According to r2SCAN ΔSCF on r2SCAN+rVV10 geometries, an O atom (bonded to C, and to Rh of the surface) of intact adsorbed CF3COOH on adsorbate-free Rh (111) facet (surface concentration Γ = 1.01 nm⁻²) (remark: its lab check passed, but had no case like this) has a core-level O 1s binding energy (from the Fermi level, calibrated to one measured line) of 530.21 eV.
At the PBEsol ΔSCF on r2SCAN+rVV10 geometries level, a C atom (in C2H5; bonded to 2 H and C, and to Si of the surface) of reacted AlEt3 (split into C4H10AlCl (with Cl from the slab, with no bond to the surface) and C2H5 (on Si)) on silicon (100) surface in the 2×1 reconstruction with one chlorine atom bonded to each dimer atom (surface concentration Γ = 0.85 nm⁻²) (remark: not checked against measurements; other products may be lower) shows a core-level C 1s binding-energy shift (relative to C bonded to 2 H, C and Al in gaseous AlEt3) of -0.48 eV.
At the r2SCAN molecular dynamics level, the recoil ejection of F from the surface of fluorinated α-Al2O3(0001), with 5.1 terminal F and 5.1 bridging F per nm² (kick along the outward normal to the F atom, which has 1 F-Al bond to the surface and is outermost, 1.37 nm² cell at 0 K, one trajectory after a recoil of 8.106 eV) shows a magnetic moment within the F's atomic spheres (at 6.21 fs) of 0.00 μB, a magnetic moment within the F's atomic spheres (at 13.74 fs) of 0.00 μB, a magnetic moment within the F's atomic spheres (at 21.71 fs) of 0.31 μB, a magnetic moment within the F's atomic spheres (at 34.32 fs) of 0.54 μB, a magnetic moment within the F's atomic spheres (at 50.98 fs) of 0.65 μB and a magnetic moment within the F's atomic spheres (at 68.98 fs) of 0.66 μB.
At the rev-vdW-DF2 level, CCHCHCO adsorbed on Ru(0001) shows a net Bader charge on the adsorbate of -1.08 e, a work function change on adsorption (one adsorbate per 1.02 nm²) of -0.22 eV and a highest harmonic wavenumber of the adsorbate of 3067 cm-1.
At the ωB97M-V//ωB97X-D3(BJ) level, the gas-phase dissociative electron attachment e⁻ + SiH3(CH2tBu) → SiH2(CH2tBu)⁻ + H (remark: not checked against measurements) shows a thermochemical threshold energy at 0 K of 2.62 eV.
At the ωB97M-V//ωB97X-D3(BJ) level, gaseous Sb2 (name: diantimony) (remark: not checked against measurements) shows a vertical ionization energy of 8.37 eV, an adiabatic ionization energy of 8.23 eV, a vertical electron affinity of 1.27 eV and an adiabatic electron affinity of 1.41 eV.
According to PBE0-D3(BJ), the gas-phase reaction Cu(nacnac)(NH3) → Cu(nacnac) + NH3 (nacnac: N,N'-dimethyl-2,4-pentanediiminato) (remark: this method missed its lab check) has a bond dissociation enthalpy at 298 K of 70.1 kJ/mol and a reaction entropy at 298 K and 1 bar of 113 J/(mol K).
At the DFT-r2SCAN level, Sn-doped InGaZnO4 (R3m, 4% of In sites, 4.9×10²⁰ cm⁻³) (layered Ga/Zn ordering, periodically repeated neutral impurities, r2SCAN lattice of the pure host crystal, spin-orbit coupling not included) (remark: not checked against measurements) shows a shift of the valence band edge on doping (aligned at the host's cores) of 0.002 eV, a spectral weight kept by the valence band edge of 100 %, a share of the valence band edge on Sn of 0.0 %, a shift of the conduction band edge on doping (aligned at the host's cores) of -0.052 eV, a spectral weight kept by the conduction band edge of 99 % and a share of the conduction band edge on Sn of 1.6 %.
According to rev-vdW-DF2, Al(CH3)I2(ads) → AlI2(ads) + CH3(ads) on Cu(111) (remark: this method puts whole depositions too far uphill) has a reaction energy (each species adsorbed separately) of 1.03 eV.
According to r2SCAN+rVV10, the reaction O-H* + BuCN → O-(BuCN·H)* (BuCN = pentanenitrile) on methylated amorphous SiO2 (a model of SiOCH), with 2.8 Si-CH3 and 1.4 OH per nm² (1.45 nm² cell) (remark: not checked against measurements; one patch of a glass that a learned potential made; the slab may have a lower form) has a reaction energy (from the separated reactants to the adsorbed products, with the surface annealed) of -0.76 eV.
At the ωB97M-V/SMD//B3LYP-D4 level, the third intermediate in the aqueous cleavage of the Si-O bond of Si(OSiH3)2F-OSiH3 (a cluster model of SiO2) by F⁻ (3 further explicit waters, etchant at 1 mol/L, associative path; at this point: adduct) shows a Si-O Wiberg bond order (bond to the leaving group) of 0.32, an intrinsic atomic orbital charge on the central Si of 1.89 e and an intrinsic atomic orbital charge on the leaving O of -0.83 e.
According to r2SCAN+rVV10, a short-circuited RhAl/KNbO3/RhAl (001) heterostructure with Rh-terminated RhAl and with KNbO3 in the tetragonal P4mm phase (17 cation-containing layers, NbO2 facing the electrodes, RhAl of CsCl type strained into registry with the film, atomically abrupt, monodomain) (remark: not checked against measurements; the electrode is strained by up to 5.6%; sensitive to the k-mesh; carriers spilled into the film in r2SCAN+rVV10, so barriers and fields reflect a pinned band edge, not the interface) has an out-of-plane electric field in the film (negative if it opposes the polarization) of -1.1 MV/cm.